PBEsol gives the neutral point defect Hᵢ in Si5 Sr3 in P31m, trigonal (24-atom simulation cell, with respect to the elemental phases) a defect formation energy of -0.03 eV. TM gives the neutral point defect V_Hf (next to 6 Te) in Hf2 Se3 Ta1 Te3 in P3m1, trigonal (36-atom simulation cell, with respect to the elemental phases) (remark: doubtful: it includes the strain energy of another functional's geometry) a defect formation energy of 4.37 eV. r2SCAN gives the neutral point defect N_P (next to 4 Al) in Al2 Ga3 N2 P3 in I4̄m2, tetragonal (50-atom simulation cell, with respect to the elemental phases) a defect formation energy of -1.29 eV. r²SCAN+rVV10 gives the neutral point defect V_Sn in ordered Sn₀.₂₅Si₀.₂₅Ge₀.₅ in P4̄m2, tetragonal (32-atom simulation cell, with respect to the elemental phases) (remark: doubtful) a defect formation energy of 2.35 eV. r²SCAN+D3(BJ) predicts that the neutral point defect Liᵢ in Hf4 S3 Se4 Te1 in Pm, monoclinic (24-atom simulation cell, with respect to the elemental phases) has a defect formation energy of -1.60 eV. r²SCAN-L predicts that a neutral Nb vacancy in Ba2GaNbO6 in P4/mmm (40-atom cell, from the pure elements) (remark: doubtful: it includes the strain energy of another functional's geometry) has a defect formation energy of 14.98 eV. r²SCAN+D3(BJ) gives the neutral point defect V_S (site 5 of 5) in Hf2 S10 Ta1 Zr2 in P3̄m1, trigonal (45-atom simulation cell, with respect to the elemental phases) a defect formation energy of 4.55 eV. SevenNet-0 (machine-learned potential) gives the neutral point defect V_Ir (next to 12 Ir) in Ir3 Rh1 in P4/mmm, tetragonal (32-atom cell, Ir-rich growth conditions) a defect formation energy of 1.47 eV. r2SCAN gives the neutral point defect Ga_Pt in Ga1 Ni2 Pt1 in I4̄m2, tetragonal (32-atom simulation cell, with respect to the elemental phases) a defect formation energy of 0.01 eV. r²SCAN+rVV10 gives the neutral point defect Hᵢ in Be1 Cs2 O2 in C2/m, monoclinic (30-atom simulation cell, with respect to the elemental phases) (remark: doubtful: it includes the strain energy of another functional's geometry) a defect formation energy of 1.43 eV. r²SCAN+rVV10+SOC predicts that a neutral C interstitial in PdNi3In6 in P3m1 (30-atom cell, from the pure elements) (remark: doubtful) has a defect formation energy of 3.63 eV. PBEsol predicts that a neutral Hf vacancy in a sheet of HfSeHBr (36-atom cell, from the pure elements) has a defect formation energy of 7.16 eV. r²SCAN+D3(BJ) predicts that the neutral point defect V_Sb in Sb1 Te1 Ti1 in C2/m, monoclinic (30-atom simulation cell, with respect to the elemental phases) (remark: doubtful: it includes the strain energy of another functional's geometry) has a defect formation energy of 1.23 eV. HSE06 predicts that the neutral point defect Sr_Ru in Gd1 O6 Ru1 Sr2 in P2₁/c, monoclinic (40-atom simulation cell, with respect to the elemental phases) (remark: not the ground state; doubtful: it includes the strain energy of another functional's geometry) has a defect formation energy of 4.64 eV. r2SCAN predicts that a neutral B interstitial in La2Au3Al4Si2 in Cmmm (33-atom cell, from the pure elements) has a defect formation energy of 1.42 eV. r²SCAN+rVV10 gives the neutral point defect V_Te (site 4 of 5) in Ge2 S3 Sb4 Te5 in Cm, monoclinic (42-atom simulation cell, with respect to the elemental phases) a defect formation energy of 1.33 eV. HSE06 gives the neutral point defect V_Ga (site 1 of 3) in Ga8 Mg2 Pd1 in P4/mmm, tetragonal (33-atom simulation cell, with respect to the elemental phases) (remark: doubtful: it includes the strain energy of another functional's geometry) a defect formation energy of -0.21 eV. HSE06 predicts that a neutral C interstitial in Ti3PtC2 in P63/mmc (48-atom cell, from the pure elements) (remark: doubtful: it includes the strain energy of another functional's geometry) has a defect formation energy of 0.72 eV. AM05 predicts that the neutral point defect V_Sn in Au2 Mg4 Sn1 in R3̄m, rhombohedral (28-atom simulation cell, with respect to the elemental phases) (remark: doubtful: it includes the strain energy of another functional's geometry) has a defect formation energy of 0.43 eV. PET-OMat-S (machine-learned potential) gives a neutral Te vacancy (site 2 of 2) in Y8PtGe3Te4 in R-3m (32-atom cell, from the pure elements) a defect formation energy of 3.71 eV. PBEsol predicts that the neutral point defect V_Nb (next to 4 C and 2 N) in C2 N2 Nb3 Ti1 in I4/mmm, tetragonal (32-atom simulation cell, with respect to the elemental phases) has a defect formation energy of 3.88 eV. r²SCAN+SOC predicts that a neutral Pt vacancy in Zr2PtGa3 in P63/mmc (36-atom cell, from the pure elements) (remark: doubtful: it includes the strain energy of another functional's geometry) has a defect formation energy of 3.00 eV. PET-OMat-S (machine-learned potential) predicts that the neutral point defect V_Rh (site 2 of 4) in Ir1 Rh9 Ti2 in P4/mmm, tetragonal (48-atom simulation cell, with respect to the elemental phases) has a defect formation energy of 2.47 eV. MACE-MPA-0 (machine-learned potential) gives a neutral H interstitial in SrPtAu11 in P-1 (26-atom cell, from the pure elements) a defect formation energy of 0.30 eV. r2SCAN gives the neutral point defect V_Mg (site 2 of 3) in Ba2 Ga1 Mg4 Sn3 in P4̄m2, tetragonal (30-atom simulation cell, with respect to the elemental phases) (remark: doubtful: the cell's symmetry or starting geometry may have kept it from a lower structure) a defect formation energy of 2.07 eV. PBEsol gives the neutral point defect Al_Mo in Al1 Mo2 Ti3 in P4/mmm, tetragonal (24-atom simulation cell, with respect to the elemental phases) a defect formation energy of -0.91 eV. HSE06 gives the neutral point defect V_Mo in Ge4 Mo1 Si4 W3 in P4mm, tetragonal (48-atom simulation cell, with respect to the elemental phases) (remark: doubtful: it includes the strain energy of another functional's geometry) a defect formation energy of 4.11 eV. BEEF-vdW predicts that a neutral Al-on-Pd antisite (site 3 of 4) in Zr2Pd9Al in P4/mmm (24-atom cell, from the pure elements) (remark: doubtful: it includes the strain energy of another functional's geometry) has a defect formation energy of 1.04 eV. r2SCAN gives the neutral point defect V_Y in As2 Sc1 Y2 in P4/mbm, tetragonal (30-atom simulation cell, with respect to the elemental phases) a defect formation energy of 2.19 eV. r2SCAN predicts that the neutral point defect V_O (next to 1 In, 1 Mo and 1 Sb) in In2 Mo1 O8 Sb1 in Cmmm, orthorhombic (24-atom simulation cell, with respect to the elemental phases) (remark: not the ground state; doubtful) has a defect formation energy of 3.84 eV. PET-OMat-S+D3(BJ) (machine-learned potential) gives the neutral point defect Gaᵢ in B1 Ga1 P2 in Pmc2₁, orthorhombic (32-atom simulation cell, with respect to the elemental phases) a defect formation energy of 3.29 eV. r²SCAN+SOC gives the neutral point defect V_Pt in Cu2 Pt1 Rh1 in P4/mmm, tetragonal (32-atom simulation cell, with respect to the elemental phases) (remark: doubtful: it includes the strain energy of another functional's geometry) a defect formation energy of 1.59 eV.